A pair made of a missing nitrogen atom and substitutional scandium on the aluminum site in w-AlN (q = +1) was studied in DFT-r2SCAN (remark: leaves out electrons in basins with no nucleus), where its average Bader charge of 2 Al atoms 2.4 Å from the defect center (lower-valued of 2 types at that distance) equals 1.90 e, its Bader charge on a single Al atom at 2.4 Å from the defect centre, the higher of 2 distinct values there equals 2.07 e, its N Bader charge (mean of 3 atoms, 2.5 Å from defect centre) equals -2.24 e, its Bader partial charge q on one nitrogen atom lying 2.8 Å from the defect center equals -2.40 e, its N Bader charge (mean of 4 atoms, 3.2 Å from defect centre) equals -2.40 e and its Al Bader charge (mean of 2 atoms, 3.3 Å from defect centre) equals 2.40 e. Within r2SCAN ΔSCF on r2SCAN+rVV10 geometries, an I atom (bonded to Si, and to Si of the surface; one of 2 alike) of intact adsorbed SiH2I2 on beta-Si<sub>3</sub>N<sub>4</sub> (0001) (clean surface) (surface concentration Γ = 0.67 nm⁻²) (remark: not checked against measurements; the surface is metastable, as it has a lower form; at best metastable, as a reacted form is lower) is found to have a chemical shift ΔE<sub>b</sub> of the iodine 3d5/2 binding energy relative to iodine bonded to silicon in SiH<sub>2</sub>I<sub>2</sub> vapour of 0.39 eV, an initial-state component of the I 3d5/2 binding energy shift with respect to I bound to Si in gaseous SiH<sub>2</sub>I<sub>2</sub> of 1.93 eV and an electronic relaxation part of the iodine 3d5/2 XPS shift, referenced to I attached to Si in SiH<sub>2</sub>I<sub>2</sub> vapour of -1.54 eV. interstitial H in amorphous In-Ga-Mg oxide (In:Ga:Mg = 1:1:1) (mean over samples) was studied in DFT-r2SCAN (remark: a learned potential made the glass; not checked against measurements; the RPA puts such levels lower in energy), where its position of the (+1/-1) defect level below the bottom of the conduction band (energetically most favourable site for each charge, hydride centres only at -1) equals -0.72 eV and its (+1/-1) charge transition level below the conduction band minimum, between the most stable site of each charge state equals -0.36 eV. Within DFT-PBEsol, AlInSeTe<sub>2</sub> monolayer (α-In<sub>2</sub>Se<sub>3</sub> type, Te-Al-Se-In-Te bottom to top) (polar starting point (bottom metal in tetrahedra, top metal in octahedra), relaxed) (remark: not checked against measurements) is found to have a VBM relative to the vacuum level above of -5.342 eV and a conduction-band minimum (CBM) measured from the upper-surface vacuum level of -4.612 eV. a Pbcn ZrO<sub>2</sub> (001) slab in vacuum (6 cation layers) (Miller indices referred to a 5.0 × 5.6 × 5.2 Å cell, 1 H<sub>2</sub>O adsorbed per 28 Å² surface cell on each side) was studied in r2SCAN+rVV10 (remark: not checked against measurements; the Pbcn crystal isn't quite a minimum; it may have no barrier to the lower form; only metastable), where its cation layer 1–2 spacing change vs. bulk (layer 1 at surface, avg. of both sides) equals 2.1 %, its cation layer 2–3 spacing change vs. bulk (layer 1 at surface, avg. of both sides) equals -0.4 % and its cation layer 3–4 spacing change vs. bulk (layer 1 at surface, avg. of both sides) equals 1.2 %. Within HSE06 on r2SCAN geometries, an O atom (bonded to 1 In and 2 Ga; 3.99 Å from the defect) at interstitial H (charge -1; as H on metal; nearest metals Ga at 1.5 Å, Ga at 2.6 Å, Ga at 2.7 Å, In at 2.8 Å and Ga at 3.1 Å) in amorphous In-Ga-O with In:Ga = 1:5 (remark: such values missed their lab check; a learned potential made the glass; usually not the lowest form at this charge; includes a lasting rearrangement of the glass; the sign means little, as η is near 1) is found to have a C_Q(¹⁷O) of 3.06 MHz. the gas-phase dissociative ionization e⁻ + Ti(NMe2)3(SMe) → Ti(NMe2)3 + SMe⁺ (rearranged) + 2 e⁻ was studied in ωB97M-V//ωB97X-D3(BJ) (remark: not checked against measurements), where its thermochemical threshold at 0 K equals 11.09 eV. Within r2SCAN on r2SCAN+rVV10 geometries, a Cu atom (in C10H14CuO4; bonded to 2 O and C, and to 3 Cu of the surface) of the adsorbed product of the step Cu(acac)2 → Cu(acac)* + acac* on bare Cu(111) slab (surface concentration Γ = 1.14 nm⁻²) (remark: the product may have lower forms) is found to have a Cu Bader charge (ground state) of 0.52 e, a Bader charge of Cu with the core hole (hole charge included) of 0.97 e and an adsorbate Bader electron gain in the core-hole state (overstates charge transfer) of 0.64.